interstitial H near the interface of SiO2 on 4H-SiC(1-100), 1.8 Å into the amorphous SiO2 from interface 2, bonded to 1 O at charge +1, bonded to 1 O at charge -1 / HSE06 (remark: one site in one model; involves a charge that breaks a bond of the interface's own; the H stays a proton, with its electrons on the stack's own atoms; this method missed its lab check) / vertical transition level for charge 0 to -1 above the VBM of 4H-SiC 2.52 eV / Franck-Condon relaxation energy in charge state -1 after the vertical transition from 0 1.02 eV / vertical transition level for charge -1 to 0 above the VBM of 4H-SiC 0.63 eV / Franck-Condon relaxation energy in charge state 0 after the vertical transition from -1 0.88 eV / mass-weighted atomic displacement on charge capture or emission, ΔQ (0/-1) 2.3 amu^½ Å